Zr3Au2In in P4/mmm, Ti substituting for Zr (next to 4 Au, 4 In and 4 Zr), 1 in 12; r2SCAN; density of states within about 0.4 eV of the Fermi level: 0.885 states/eV per atom
ScTiCu₄In₂ in P4/mmm; PBEsol; density of states within about 0.4 eV of the Fermi level: 0.352 states/eV per atom
Mg₅Pd in P31m; r2SCAN; density of states within about 0.4 eV of the Fermi level: 0.364 states/eV per atom
Fe6CoGe in R-3m; WC; density of states within about 0.4 eV of the Fermi level: 0.825 states/eV per atom; spin polarisation near the Fermi level: -25.97 %; largest spin moment on one atom: 2.416 μB
Cu2Sb-type MnAlGe in P4/nmm, Sb substituting for Al, 1 in 8; BEEF-vdW; density of states within about 0.4 eV of the Fermi level: 0.569 states/eV per atom; spin polarisation near the Fermi level: 0.35 %; net spin moment of the cell: 18.39 μB; largest spin moment on one atom: 2.440 μB
TiMo₃S₂Te₆ in Pm; SOGGA11; density of states within about 0.4 eV of the Fermi level: 0.409 states/eV per atom
UScS₃ in Cmcm; vdW-DF2; density of states within about 0.4 eV of the Fermi level: 0.748 states/eV per atom; spin polarisation near the Fermi level: 75.88 %; largest spin moment on one atom: 2.413 μB
C14 Laves phase ScTc₂ in P6₃/mmc, Zr substituting for Sc, site fraction 1/12; HSE06; density of states within about 0.4 eV of the Fermi level: 0.605 states/eV per atom
Sr₃Mg₂In₉ in C2/m, neutral B in an interstitial position, simulation box of 28 atoms; HSE06; density of states within about 0.4 eV of the Fermi level: 0.300 states/eV per atom
Au4In3Sb in I4/mmm, neutral Au vacancy (next to 5 In and 1 Sb), 32-atom cell; HSEsol (remark: doubtful); density of states within about 0.4 eV of the Fermi level: 0.301 states/eV per atom
MgY2Cu2 in P4/mbm; MS1; density of states within about 0.4 eV of the Fermi level: 0.855 states/eV per atom
W₃Pt in Pm3̄n; HSE06; density of states within about 0.4 eV of the Fermi level: 0.692 states/eV per atom
MnPt₇ in I4/mmm; r2SCAN; density of states within about 0.4 eV of the Fermi level: 0.995 states/eV per atom; largest spin moment on one atom: 4.280 μB
Ti₄CO₅ in P1̄, neutral Ti vacancy defect (next to 2 C and 4 O), simulation box of 30 atoms; SOGGA11; density of states within about 0.4 eV of the Fermi level: 0.269 states/eV per atom
MgLa2Cu4Si3 in P-4m2, Ca substituting for Mg, 1 in 4; r²SCAN+SOC; density of states within about 0.4 eV of the Fermi level: 0.419 states/eV per atom
Sr₃Pd in Cmcm; SCAN+rVV10; density of states within about 0.4 eV of the Fermi level: 0.677 states/eV per atom
Ta2W2Ru in I4/mmm; rMS-RPBEl; density of states within about 0.4 eV of the Fermi level: 0.714 states/eV per atom
LaAg2O4 in I41/a; HSEsol; density of states within about 0.4 eV of the Fermi level: 0.313 states/eV per atom
Hf₃TiSe₄Te₄ in P3m1; optB88-vdW; density of states within about 0.4 eV of the Fermi level: 0.329 states/eV per atom
IrRhIn₂ in P4/mmm, neutral Rh vacancy defect, simulation box of 32 atoms; r2SCAN; density of states within about 0.4 eV of the Fermi level: 0.383 states/eV per atom
Sc₂ZnN in Cmcm; PBEsol; density of states within about 0.4 eV of the Fermi level: 0.507 states/eV per atom
ZrCo₃B₂ in R3̄m; LDA; density of states within about 0.4 eV of the Fermi level: 0.567 states/eV per atom
CaTi2O4 in Cmcm, Ba substituting for Ti, 1 in 12; rev-vdW-DF2; density of states within about 0.4 eV of the Fermi level: 0.396 states/eV per atom
Y₄Zn₃Al in Pmmm, Ca substituting for Y (next to 2 Al and 6 Zn), site fraction 1/16; HSE06; density of states within about 0.4 eV of the Fermi level: 0.566 states/eV per atom